Computed values

Formula	Symmetry	System	Theory	Mean atomic volume [Å³/atom]
monoclinic ordered Mg0.5Hg0.25Zn0.25S	#8	(010) in-plane biaxial strain of +3%	LDA	22.4
trigonal gallium aluminum phosphide GaAl2P3	#156	-	r2SCAN	20.4